First-principles data

compound & symmetry & method & remark & formation energy from the elements [eV/atom] \\
\hline
NiAl2 & Immm & DFT-PBE & - & -0.40 \\
Ag4SrCTe & R3m, rhombohedral & DFT-PBE & - & 0.26 \\
Ti3La4O12 & R-3, rhombohedral & DFT-PBE & - & -3.36 \\
InGaAsBi & Pmm2, orthorhombic & DFT-PBE & - & -0.08 \\
AlB2N3 & Cmcm, orthorhombic & rev-vdW-DF2 & - & -1.03 \\
Zr2GeO6 & P-3m1, trigonal & DFT-r2SCAN & - & -2.78 \\
Al4PbCaSe8 & P422, tetragonal & DFT-PBEsol & doubtful: it includes the strain energy of another functional's geometry & -0.96 \\
NiTaSi & F-43m, cubic & DFT-PBE & doubtful: it includes the strain energy of another functional's geometry & -0.29 \\
In2Ga2N3Sb & P3m1 & PET-OMat-S (machine-learned potential) & doubtful: it includes the strain energy of another functional's geometry & -0.08 \\
KBaTiNbO6 & F-43m & DFT (LDA) & doubtful: it includes the strain energy of another functional's geometry & -3.19 \\
Bi2Na & Fd-3m, cubic & PET-OMAD-S (machine-learned potential) & - & -0.18 \\
InScN2 & Pmn21, orthorhombic & MACE-MPA-0 (machine-learned potential) & - & -0.80 \\